Simulation summary

Task: estimate the r2SCAN-D4 result for Cd(bipyridine)[Pt(CN)4].
Answer: −ΔE_ads(SO2) 62.3 kJ mol⁻¹, −ΔE_ads(N2O) 28.8 kJ mol⁻¹, ρ_calc 1.35 g/cm^3 and limiting pore aperture 4.2 Å

Task: estimate the DFT code (PBEsol) result for GaN: GaN with 1 C, 1 O and 1 H added, and 2 Ga and 1 N removed, structure 652ec9.
Answer: total energy change from the initial state -14.89 eV

Task: estimate the r²SCAN result for the Cs2Pt7(0001) surface [P6/m] (terminated at a different atomic plane).
Answer: surface energy γ 0.58 J/m^2

Q: What does RPBE harmonic vibrations give for Au3Pd on Re/Pt(111) at a temperature of 200 °C?
A: The C–O stretch frequency of on-top CO is 2061 cm⁻¹.

Q: What does r2SCAN+rVV10 give for rock-salt yttrium monosulphide (face: (1 1 1))?
A: The surface energy of the most stable (111) termination is 1.18 J/m^2 and the work function of the most stable (111) termination is 5.16 eV.

Q: What does r²SCAN give for Zr3Cu4Ge4 [Immm]?
A: The volume per atom is 15.7 Å^3/atom.

Q: What does VASP (HSE06, coarse mesh) give for AlIn3Sb4 at +1% strain?
A: The direct hole Auger coefficient Cp (log10) is -29.31 cm⁶/s and the energy offset of the lowest satellite valley (X or L) is 0.404 eV.

Q: What does the study of a defect (r2SCAN, against HSE06's band edges) give for a nitrogen atom occupying an oxygen lattice site in AgV2SbO8 [C2/m]?
A: The defect formation energy for a midgap Fermi level, minimized over the allowed atomic chemical potentials is 3.87 eV, the photon energy ħω_max at the maximum of the defect emission band is 1.08 eV and the classical capture barrier height in the configuration coordinate diagram is 0.64 eV.

Task: estimate the a learned potential, on slabs that it relaxed and DFT didn't result for LaYSiI [P3m1] (face: (0 0 1)).
Answer: weighted surface energy ⟨γ⟩ from the Wulff construction (slabs optimised with an ML potential, not with DFT) 0.71 J/m^2, Wulff area fraction of the main facet family from slabs relaxed with a machine-learning potential but not with DFT 33 %, flatness of the Wulff construction from slabs optimized with a machine-learned interatomic potential and not with DFT 1.79, equilibrium crystal shape (ECS) elongation from MLFF-relaxed slabs without DFT relaxation 1, Wulff particle sphericity Ψ (surface slabs relaxed by a machine-learning force field, not DFT) 0.87 and area fraction of {001} facets in the Wulff shape (MLIP-relaxed slabs, no DFT relaxation) 31 %

Q: What does r²SCAN give for ZrCoNiSi2 [P4/nmm]?
A: The crystal density is 6.56 g/cm^3, the decomposition energy (negative if stable) is 0 meV/atom, the cohesive energy Ec is 5.68 eV per atom and the density of states at the Fermi energy is 0.50 per eV per atom.

Task: estimate the r²SCAN result for a (20-21) slab of titanium monosulphide (TiS) [P-6m2].
Answer: surface energy γ 1.71 J/m^2

Q: What does GGA-PBE give for the H3CO-Si(O)(O)-Si-NH2 dimer structure?
A: The sum of the strain and steric energies is 0.72 eV per dimer.

Task: estimate the DFT code (LDA) result for a contact with 3 atomic layers of MgSe sandwiched between Ca and InP(110).
Answer: electron barrier height 0.199 eV and work of separation W_sep 1.19 J/m^2

Q: What does r²SCAN give for KLiO [Cmce]?
A: The net magnetic moment μ is 0.00 μ_B/atom.

Task: estimate the r²SCAN result for Cu5Ga3S7 [P1].
Answer: crystal density 4.59 g/cm^3, decomposition energy (negative if stable) 53 meV/atom and cohesive energy Ec 3.81 eV per atom

Task: estimate the r²SCAN result for PbHg2F6 [Immm].
Answer: crystal density 8.81 g/cm^3, decomposition energy (negative if stable) -2 meV/atom and cohesive energy Ec 2.93 eV per atom

Task: estimate the r²SCAN result for the B11 TiAu(111) surface.
Answer: surface energy γ 1.73 J/m^2

Task: estimate the r2SCAN+rVV10 result for AgZn2GaS4 [I-4].
Answer: heat of formation -0.78 eV per atom

Q: What does r²SCAN give for Ni4SnGe3 [P-6m2]?
A: The volume per atom is 14.6 Å^3/atom.

Task: estimate the RPBE harmonic vibrations result for the Cu3Pd overlayer on Rh(111) (+2% strain, 90 °C).
Answer: metal–CO stretching frequency for on-top CO 421 cm⁻¹ and C–O stretch frequency of on-top CO 2050 cm⁻¹

Task: estimate the r²SCAN result for KLa5H5S4 [R3m].
Answer: crystal density 4.60 g/cm^3, cohesive energy Ec 4.48 eV per atom and density of states at the Fermi energy 0.145 per eV per atom

Task: estimate the r²SCAN result for BaZnO2 [P3121].
Answer: donor level depth EC − ED (hydrogenic model) 40.82 meV, effective Bohr radius of a hydrogenic donor 13.0 Å and static relative permittivity εr screening a point charge 13.6

Q: What does our DFT code (r2SCAN) give for Cu2O:Na ([Na] = 10^18.5 cm⁻³, growth temperature 900 °C, anion share 1)?
A: The EA − EV is 0.145 eV and the log₁₀ of the concentration of compensating charges in cm⁻³ is 16.23.

Q: What does r²SCAN give for ThPa4 [P4/nmm]?
A: The heat of formation is 0.06 eV per atom.

Task: estimate the r2SCAN+rVV10 result for Hf2P3S [P4/nmm].
Answer: net magnetic moment μ 0.00 μ_B/atom

Task: estimate the r²SCAN result for AcPt2Sn2 [C2/m] (without spin polarization).
Answer: volume per atom 23.7 Å^3/atom

Task: estimate the r²SCAN result for BaCdZnO3 [C2/m].
Answer: crystal density 6.83 g/cm^3 and cohesive energy Ec 4.07 eV per atom

Q: What does VASP (PBEsol with hybrid band edges) give for silicon (dopant: boron, concentration: 10^19.45 atoms/cm³, growth temperature: 850 °C)?
A: The log10 of the p-type carrier density in 1/cm³ is 19.45 and the supersaturation expressed as a chemical potential difference is 0.0980 eV.

Q: What does r2SCAN+rVV10 give for the CsPd2P2(001) surface [I4/mmm]?
A: The work function φ is 0.90 eV.

Q: What does learned potential, on a structure that it relaxed and DFT didn't give for the MgIrSn(111) surface [F-43m]?
A: The E_ads(H) (MLIP relaxation and energy) is -0.58 eV, the ΔE_ads of OH (ML potential for both geometry optimisation and energy) is -0.58 eV and the hydrogen adsorption energy minus OH adsorption energy, relaxed and evaluated with a machine-learning interatomic potential is 0.00 eV.

Task: estimate the r2SCAN+rVV10 result for the ZrPdBi(100) surface [F-43m].
Answer: surface energy γ 1.05 J/m^2

Task: estimate the r²SCAN result for the Nb3Os2CuSn3(10-10) surface [P-62m].
Answer: surface energy γ 1.26 J/m^2